Calculated properties

When Cu(100) covered with a layer of atomic N (5.1 nitrogen atoms per square nanometer) is calculated with r2SCAN+rVV10 on rescaled rev-vdW-DF2 geometries (remark: the same calculation in rev-vdW-DF2 missed its lab check on pure metals; metastable, as a structure with two adatoms bonded lies lower), the E_ads per N atom vs. gas-phase NH3 − (3/2) H2, negative when exothermic is 1.30 eV.